crystal; space group; system; theory; remark; result
ordered Sn0.4375Ge0.375Si0.1875; No. 156; substitutional Sb impurity at the Sn site (site 5 of 7), 1 in 21; r2SCAN+SOC; -; density of states within about 0.4 eV of the Fermi level 0.180 states/eV per atom
intermetallic LaZnIn; No. 157; substitutional Cd impurity at the Zn site (next to 3 In and 6 La), 1 in 9; DFT-PBEsol; -; density of states within about 0.4 eV of the Fermi level 0.697 states/eV per atom
fluorite-type PtSn2; No. 225; substitutional Ta impurity at the Sn site, 1 in 16; DFT (LDA); -; density of states within about 0.4 eV of the Fermi level 0.402 states/eV per atom
intermetallic Sc4Pd2Al; No. 166; neutral Pd vacancy, 28-atom cell; DFT (r2SCAN); -; density of states within about 0.4 eV of the Fermi level 0.764 states/eV per atom
Tl2Fe3S4 (thallium iron sulfide); No. 12; neutral Fe vacancy (site 1 of 2), 36-atom cell; DFT (r2SCAN); -; "density of states within about 0.4 eV of the Fermi level 0.440 states/eV per atom; spin polarisation near the Fermi level 10.02 %; net spin moment of the cell 39.99 μB; largest spin moment on one atom 3.335 μB"
Ti3TaGe2Si6; No. 21; neutral Si vacancy (14-fold site), 24-atom cell; SCAN+rVV10; -; density of states within about 0.4 eV of the Fermi level 0.422 states/eV per atom
AuBi2Te (gold bismuth telluride); No. 166; neutral Te vacancy, 28-atom cell; DFT (r2SCAN); -; density of states within about 0.4 eV of the Fermi level 0.384 states/eV per atom
CaPdSi (calcium palladium silicide); No. 14; substitutional Co impurity at the Pd site, 1 in 8; BEEF-vdW; -; density of states within about 0.4 eV of the Fermi level 0.395 states/eV per atom
TiRh; P4/mmm; -; DFT (LDA); -; density of states within about 0.4 eV of the Fermi level 1.190 states/eV per atom
intermetallic NiAl; No. 156; -; DFT (r2SCAN); -; density of states within about 0.4 eV of the Fermi level 0.626 states/eV per atom
ordered Ta3W0.5Mo0.5; No. 139; neutral Mo antisite on the W site, 32-atom cell; DFT-PBEsol; -; density of states within about 0.4 eV of the Fermi level 1.073 states/eV per atom
Ir3RhSi4; Pm; neutral Ir interstitial, 32-atom cell; DFT (LDA); doubtful: a label or description may not fit the structure that was computed; density of states within about 0.4 eV of the Fermi level 0.347 states/eV per atom
Hf3Ru4Al; Pmmm; -; WC; -; density of states within about 0.4 eV of the Fermi level 0.354 states/eV per atom
VTe2; P-3m1; -; rVV10; -; "density of states within about 0.4 eV of the Fermi level 0.877 states/eV per atom; spin polarisation near the Fermi level 62.04 %; largest spin moment on one atom 1.353 μB"
ZrTiSi (zirconium titanium silicide); No. 157; substitutional Ga impurity at the Si site (next to 6 Ti and 3 Zr), 1 in 9; DFT-PBEsol; -; density of states within about 0.4 eV of the Fermi level 0.865 states/eV per atom
HfNbTi3C5; I4mm; Y substituting for Hf, 1 in 5; r2SCAN+rVV10; -; density of states within about 0.4 eV of the Fermi level 0.197 states/eV per atom
intermetallic Ir2AuZn3; No. 123; substitutional In impurity at the Zn site (next to 4 Au, 4 Ir and 6 Zn), 1 in 12; optB88-vdW; -; density of states within about 0.4 eV of the Fermi level 0.300 states/eV per atom
intermetallic V3Cr3Mn2; No. 47; -; DFT-PBEsol; -; density of states within about 0.4 eV of the Fermi level 0.623 states/eV per atom
intermetallic Sr2Au4InSn3; No. 21; substitutional Pt impurity at the Au site (site 2 of 3), 1 in 12; DFT-PBEsol; -; density of states within about 0.4 eV of the Fermi level 0.422 states/eV per atom
Nb5Te4 (niobium telluride); No. 87; substitutional N impurity at the Te site, 1 in 12; DFT-PBEsol; -; density of states within about 0.4 eV of the Fermi level 0.630 states/eV per atom
Zr4CuNi; I422; -; DFT (r2SCAN); -; density of states within about 0.4 eV of the Fermi level 1.100 states/eV per atom
intermetallic SrPt3Ga2; No. 191; -; DFT-PBEsol; doubtful; density of states within about 0.4 eV of the Fermi level 0.237 states/eV per atom
HfSnTe4 (hafnium tin telluride); No. 156; substitutional In impurity at the Sn site, 1 in 4; rev-vdW-DF2; -; density of states within about 0.4 eV of the Fermi level 0.429 states/eV per atom
intermetallic MgGa3; No. 139; substitutional Li impurity at the Ga site (site 1 of 2), 16.7% Li; hybrid DFT (HSE06); -; density of states within about 0.4 eV of the Fermi level 0.317 states/eV per atom